Calculated properties

Calculations on monoclinic GaAlSb₂O₈ [Cm] with SCAN (remark: doubtful: it includes the strain energy of another functional's geometry) yield an energy of mixing ΔE_mix (reference states: GaSbO₄ and AlSbO₄, both in space group C2/m) of 3.690 meV atom⁻¹.